[r2SCAN+rVV10] AlN(10-10) + 6.5 H/nm² (adsorbed on the bare surface), cell area 0.93 nm² (remark: from a provisional projection): mean H-Al ICOHP (added H bonded to 1 Al) = -5.67 eV, mean H-Al bond order ICOBI (added H bonded to 1 Al) = 0.83
[r2SCAN+rVV10] Al(111) + 29.0 H/nm² (adsorbed on the bare surface), cell area 0.83 nm² (remark: a rebuilt layer, which a real surface needn't reach; from a provisional projection): mean H-Al ICOHP (added H bonded to 2 Al, with at least one of those over 0.6 Å above it) = -3.15 eV, mean H-Al bond order ICOBI (added H bonded to 2 Al, with at least one of those over 0.6 Å above it) = 0.39